CaLa2Ir3Sn3 intermetallic (space group Amm2), (031) face by PBE → surface energy 1.03 J/m2
Pr2MgNi2 intermetallic (space group P4/mbm), (201) face, without spin polarization by r²SCAN → surface energy 1.00 J/m2
(100) Ni2BaGeSi surface (space group Amm2), without spin polarization by r2SCAN+rVV10 → surface energy 0.98 J/m2
Mg2Ga intermetallic (space group I4/mcm), (101) face by r²SCAN → surface energy 0.73 J/m2
KTh3As4 (potassium thorium arsenide) (space group R-3m), (0001) face, another termination by r²SCAN → surface energy 0.73 J/m2
pyrite FeS2 (space group Pa-3), (211) surface, no spin by r2SCAN+rVV10 (remark: may be polar) → surface energy 1.80 J/m2
hcp Pb (space group P63/mmc), (20-21) surface by r²SCAN (remark: perhaps lowered by a distortion) → surface energy 0.31 J/m2 [lab value: Pb (fcc, Fm-3m): mean surface energy 0.56 J/m²]
Rh3In5Sn2 (space group Fmmm), (010) surface, another cut by r²SCAN → surface energy 1.01 J/m2
ThIr2 (space group Fd-3m), (331) surface by PBE → surface energy 1.74 J/m2
(112) Ti5SbTe2 surface (space group I4/mcm) by r²SCAN → surface energy 0.81 J/m2
ZrIr5AuAl3 intermetallic (space group P4/mmm), (001) face by r²SCAN → surface energy 1.93 J/m2
SrPtGe (strontium platinum germanide) (space group Pnma), (101) face by PBE → surface energy 0.48 J/m2
RhPdAs (rhodium palladium arsenide) (space group Pnma), (100) face by r2SCAN+rVV10 → surface energy 1.72 J/m2
Pt2Si3 (platinum silicide) (space group P6_3/mmc), (20-21) face by r²SCAN → surface energy 1.22 J/m2
LiMgCl3 (lithium magnesium chloride) (space group P-31m), (0001) face by r2SCAN+rVV10 → surface energy 0.03 J/m2
(100) half-Heusler BiPdLa surface by r²SCAN → surface energy 0.82 J/m2
Ba2IrTaO6 (barium iridium tantalum oxide) (space group Fm-3m), (111) face by r²SCAN → surface energy 1.48 J/m2
LiRhBi intermetallic (space group F-43m), (111) face by r2SCAN+rVV10 → surface energy 0.91 J/m2
(11-23) Re4As6Se3 surface (space group R3m) by r²SCAN → surface energy 1.02 J/m2
(112) Ni2YB2C surface (space group I4/mmm), without spin polarization by r²SCAN → surface energy 1.67 J/m2
Au2Pb (space group Fd-3m), (111) surface by r²SCAN → surface energy 0.64 J/m2
rock-salt ThN (space group Fm-3m), (311) surface by r²SCAN → surface energy 1.54 J/m2
(001) HfGeTe surface (space group P4/nmm) by r2SCAN+rVV10 → surface energy 0.22 J/m2
CsNi2S2 (cesium nickel sulfide) (space group I4/mmm), (101) face by PBE → surface energy 0.21 J/m2
PbMgI4 (space group P-3m1), (0001) surface by r2SCAN+rVV10 → surface energy 0.10 J/m2
CaI2 (calcium iodide) (space group R-3m), (0001) face by r2SCAN+rVV10 → surface energy 0.08 J/m2
LiPaO3 (lithium protactinium oxide) (space group I4_1/amd), (001) face by r2SCAN+rVV10 → surface energy 0.51 J/m2
(001) Sc5C2O3 surface (space group I4/mmm) by r²SCAN → surface energy 0.91 J/m2
(012) orthorhombic GaLaO3 surface (space group Pnma) by r²SCAN → surface energy 1.30 J/m2
BaPt (space group P63/mmc), (21-30) surface by r2SCAN+rVV10 → surface energy 0.83 J/m2
Ca2Pd3Ge (calcium palladium germanide) (space group R-3m), (0001) face, another termination by r2SCAN+rVV10 → surface energy 1.24 J/m2
CsNb2S4 (cesium niobium sulfide) (space group Pmm2), (010) face, another termination by r²SCAN → surface energy 0.62 J/m2